Calculated properties

With hybrid DFT (HSE06), we obtain for magnesium incorporated on the aluminum sublattice complexed with zirconium incorporated on the aluminum sublattice (Mg_Al–Zr_Al) in corundum (Al2O3) (charge +1, spin 1/2, about C1 symmetry, nucleus: Zr with 6 O at 1.98 to 2.18 Å, part of the defect, 4.33 Å from the atom with the most spin) (remark: the isotropic part is numerically unsure by about 3 MHz; the isotropic part lacks core polarization) a ⁹¹Zr isotropic hyperfine coupling constant of -0.54 MHz.
With rev-vdW-DF2, we obtain for the step Si2H6* + Cl* → SiH3SiH2* + HCl* on Si-terminated Mo3Si(110) at a pre-existing Cl coverage of 8.9 per nm² (1.35 nm² cell) (remark: this method missed its lab check on clean surfaces' barriers; an adsorbed state may be short-lived; the layer rearranges into a higher form than its reference, and a lower one may exist; the barrier may be too high, as the path starts above the reactants' lowest state; the surface itself rearranges) a transition-state energy relative to the separately adsorbed reactants of 1.66 eV.
Calculations on the 84 O atoms in amorphous 1:1:4 indium-gallium-zinc oxide (defect-free, quenched sample 5) with DFT (r2SCAN) (remark: not checked against measurements; a learned potential made the glass) yield an average initial-state O 1s binding energy shift of the 3 atoms bonded to 1 In and 2 Zn, relative to the average over all O atoms of -0.14 eV, an average initial-state O 1s binding energy shift of the 18 atoms bonded to 1 In and 3 Zn, relative to the average over all O atoms of 0.00 eV and an average initial-state O 1s binding energy shift of the 9 atoms coordinated by 4 Zn, relative to the average over all O atoms of -0.09 eV.
Calculations on the band of the rock of CH3 bonded to C (mixed with the rock of CH2 bonded to C and O; the 3rd highest in wavenumber of 3 such; 3 modes per cell) at the reacting site after the step O-H* + Hf(OEt)4 → O-Hf(OEt)3* + EtOH on OH-terminated α-cristobalite SiO2(101) with 4.9 single Si-OH groups per nm² (1.6 nm² cell) with r²SCAN+rVV10 (remark: such values missed their lab check in r2SCAN+rVV10; the product may have lower forms) yield an intensity-weighted harmonic frequency ΣI_iω_i/ΣI_i of 802 cm⁻¹ and a harmonic frequency ω of the deuterated analog (D for H) of 586 cm⁻¹.